Computed values

We ran PBEsol on r²SCAN geometries on an extra In atom in amorphous Ti37Al27C36 (relaxed from the largest voids, mean over sites) (remark: the same calculation in r2SCAN missed its lab check; a learned potential made the glass; other atoms move most in some hops; an estimate, as the glass settled further at some sites; single hops understate the barrier to diffusion) and found that its insertion energy at the transition state of the easiest hop, with respect to bulk In is 2.37 eV.